DFT results

Task: estimate the DFT-r2SCAN result for VCrRuGe in F-43m.
Answer: local magnetic moment on V -0.98 μ_B, local magnetic moment on Cr 1.83 μ_B and local magnetic moment on Ru 0.15 μ_B

Q: What does r2SCAN+rVV10 give for Hg₂Fr₃Cl₇ in I4/mmm, No. 139?
A: The formation energy from the elements is -1.61 eV atom⁻¹.